{"formula": "clean Al(111) + 7.3 Cl/nm²", "case": "recoil ejection of AlCl from the surface, kick along the outward normal to the group fragment of 1 Al and 1 Cl as a whole with ligands that it shared with its neighbours, which has 8 Al-Al and 1 Cl-Al bonds to the surface and whose Al lies 5.72 Å below the highest atom, 0.83 nm² cell at 0 K, one trajectory after a recoil of 3.503 eV", "xc": "r²SCAN molecular dynamics", "rise of the fragment of 1 Al and 1 Cl (at 171.07 fs) [Å]": 3.52, "rise of the fragment of 1 Al and 1 Cl (at 221.72 fs) [Å]": 4.02, "rise of the fragment of 1 Al and 1 Cl (at 284.05 fs) [Å]": 4.52, "rise of the fragment of 1 Al and 1 Cl (at 346.38 fs) [Å]": 5.00}